Task: estimate the LAK ΔSCF on r2SCAN geometries result for an In atom (neighbours O at 2.04, 2.10, 2.17 and 2.33 Å; H at 1.80 and 2.35 Å; nearest metal Zn at 2.98 Å; 1.8 Å from the defect) at an O vacancy holding two H (charge 0; as two H on metals; the missing O was bonded to 3 In; nearest metals In at 2.0 Å, In at 2.3 Å, In at 2.8 Å, Zn at 3.5 Å and Zn at 3.6 Å) in amorphous In-Zn oxide (In:Zn = 1:5) (remark: not checked against measurements; a learned potential made the glass).
Answer: In 3d BE shift vs. mean In BE of the defect-free film -0.03 eV